Calculated properties

Compound, Symmetry, Case, Theory, Density of states within about 0.4 eV of the Fermi energy [states/eV per atom]
WC-type NbN, P-6m2, "point defect Cu_Nb, 1 of 18 replaced", DFT-PBEsol, 0.200